cubic molybdenum in No. 229, W impurity on the (110) surface, unreconstructed, with the step along [1-11], on the vicinal (5 4 -1) surface with terraces 11.5 Å wide, one W per 8.1 Å of step, with W as an adatom on the terrace
functional: r2SCAN+rVV10 on rescaled PBEsol geometries
magnetic moment of W: 0.0 μB

Cu in Fm-3m, solute W on the (111) surface, unreconstructed, with the A step (close-packed, with a square microfacet), on the vicinal (557) surface with terraces 12.4 Å wide, one W per 7.6 Å of step, with W attached to the step as an adatom
functional: RPBE on rescaled PBEsol geometries
magnetic moment of W: 2.1 μB